Task: estimate the PBEsol+U result for an AmCl₃(0001) slab (#176) (4.1 Å thick film).
Answer: total magnetic moment per atom 1.50 Bohr magnetons per atom

Task: estimate the hybrid DFT (HSE06) result for an AuBi₂Sb(101̄0) slab (#166) (7.4 Å thick film) (remark: doubtful).
Answer: work function 4.23 eV

Q: What does DFT (r2SCAN) give for a Br₆K₂V(110) slab (#12) (11.7 Å thick film)?
A: The largest on-site spin moment is 1.083 Bohr magnetons.

Q: What does BEEF-vdW give for Pb substituting for In (site 3 of 5) in In5N3P2 (Cm) (1 in 15)?
A: The DOS near EF (about ±0.4 eV) is 0.114 states/eV per atom.

Task: estimate the DFT (r2SCAN) result for As_O (next to 1 Ga and 1 Ta) in Ba₄GaO₈Ta (#65) (1 out of 24).
Answer: theoretical widest gap in the density of states around EF 1.738 eV and theoretical energy separation between the highest filled and lowest empty states 0.801 eV

Q: What does hybrid DFT (HSE06) give for a MoNZr(101) slab (#129) (11.8 Å thick film)?
A: The work function is 4.09 eV.

Q: What does hybrid DFT (HSE06) give for V_Ca⁰ (13-fold site) in Ca₂Pd₃Sn₂ (#160) (calculated in a cell of 28 atoms) (remark: doubtful: the cell, or its vacuum, may be too small for this result)?
A: The DOS near EF (about ±0.4 eV) is 0.423 states/eV per atom.

Task: estimate the hybrid DFT (HSE06) result for In4Ga2AlP7 (R3m).
Answer: theoretical widest gap in the density of states around EF 1.578 eV and theoretical energy separation between the highest filled and lowest empty states 1.578 eV

Q: What does PET-OMat-S+D3(BJ) (machine-learned potential) give for Al_Zn (site 4 of 4) in Hg₂STe₅Zn₄ (#1) (1 out of 12)?
A: The ΔE_sub is 0.01 eV.

Task: estimate the LAK result for La₂NiPdPt₈ (#187) (remark: doubtful: it includes the strain energy of another functional's geometry).
Answer: E_f -0.76 eV per atom

Task: estimate the DFT-PBEsol result for Ir_Hf⁰ (14-fold site) in Hf₆IrSb₂ (#157) (calculated in a cell of 27 atoms).
Answer: DOS near EF (about ±0.4 eV) 0.661 states/eV per atom

Q: What does DFT (LDA) give for Nb_Cd in Ag₂CdS₄Si (#31) (1 out of 4)?
A: The net spin magnetization integrated over the cell is 0.993 Bohr magnetons and the largest on-site spin moment is 0.724 Bohr magnetons.